Calculated properties

Compound  Symmetry  System  Functional  Calculated bandgap [eV]
BaLaFe4O7  I-4  -  HSE  0.0
ordered HgS0.2Te0.8  Imm2  ε_biax = +3% in the (010) plane  r²SCAN  0.0